DFT results

cubic diamond (C), tungsten at a substitutional site, charge -1, spin 1/2, about D2d symmetry, nucleus: C with 3 C at 1.50 Å and 1 W at 1.86 Å, 1.86 Å from the atom with the most spin, mean of 4 alike by DD-PBE0 on HSE06 geometries => isotropic ¹³C hyperfine coupling a -13.6 MHz, axial ¹³C hyperfine coupling b (A∥ = a + 2b) 0.60 MHz, net spin on the atom (in its Voronoi cell) 0.026 electrons
monoclinic ZrO2, tantalum-carbon pair (Ta(Zr)–C(O)), charge 0, spin 1/2, on the O site with 4 Zr at a mean 2.21 Å, about C1 symmetry, nucleus: C with 1 Ta at 2.04 Å and 3 Zr at 2.25 to 2.35 Å, part of the defect and with the most spin by HSE06 (remark: this charge is never the stable one) => isotropic ¹³C hyperfine coupling a 29.5 MHz, axial ¹³C hyperfine coupling b (A∥ = a + 2b) 57.3 MHz, net spin on the atom (in its Voronoi cell) 0.692 electrons, net s spin on the atom (in its PAW sphere) 0.016 electrons, net p spin on the atom (in its PAW sphere) 0.336 electrons
3C-SiC, boron-boron pair (B(Si)–B(C)), 3C polytype, charge +1, spin 1/2, about Cs symmetry, nucleus: C with 4 Si at 1.87 to 1.89 Å, 3.1 Å from the atom with the most spin, mean of 2 alike by HSE06 (remark: probably depends on the cell's size) => isotropic ¹³C hyperfine coupling a 1.85 MHz, axial ¹³C hyperfine coupling b (A∥ = a + 2b) 2.53 MHz, net spin on the atom (in its Voronoi cell) 0.022 electrons, net s spin on the atom (in its PAW sphere) 0.001 electrons, net p spin on the atom (in its PAW sphere) 0.013 electrons
beta-Ga2O3, magnesium-carbon pair (Mg(Ga)–C(O)), charge +2, spin 1/2, on the O site with 3 Ga at a mean 1.91 Å and the Ga site with 6 O at a mean 2.00 Å, about C1 symmetry, nucleus: C with 2 O at 1.37 to 1.40 Å and 1 Ga at 2.01 Å, part of the defect and with the most spin by PBEsol on HSE06 geometries => isotropic ¹³C hyperfine coupling a 90.2 MHz, axial ¹³C hyperfine coupling b (A∥ = a + 2b) 61.9 MHz, net spin on the atom (in its Voronoi cell) 0.585 electrons
monoclinic HfO2 in P21/c, Ba on Hf's site next to C on O's site, charge +1, spin 1/2, on the O site with 3 Hf at a mean 2.08 Å, about C1 symmetry, nucleus: C with 2 O at 1.40 to 1.42 Å and 2 Hf at 2.37 to 2.46 Å, part of the defect and with the most spin by PBEsol on HSE06 geometries (remark: this charge is never the stable one) => isotropic ¹³C hyperfine coupling a 71.6 MHz, axial ¹³C hyperfine coupling b (A∥ = a + 2b) 59.5 MHz, net spin on the atom (in its Voronoi cell) 0.556 electrons